DFT results

We ran r2SCAN+rVV10 on tetragonal Ba₄SbAsO (No. 107) and found that its formation energy is -1.81 eV/atom.
We ran r²SCAN on MgZn2Se3 (Cmc21) and found that its bulk modulus is 59 GPa.
When zircon-type ScAsO₄ (No. 141) is calculated with HSE06, the computed least direct gap is 5.99 eV.
When the (210) facet of orthorhombic NbCoB₂ (No. 62) is calculated with r²SCAN, the work function is 4.59 eV.